Calculated properties

Within HSE06, LaCuSTe (R-3m, #166) is found to have a calculated minimum direct band gap of 1.672 eV. Ca3Se2S (Pm, #6) was studied in r²SCAN, where its calculated minimum direct band gap equals 2.969 eV. Within HISS, Ge2H2Cl4 (P21/c, #14) is found to have a calculated minimum direct band gap of 6.123 eV. Within r²SCAN, In2PAs (P3m1) is found to have a calculated minimum direct band gap of 0.503 eV.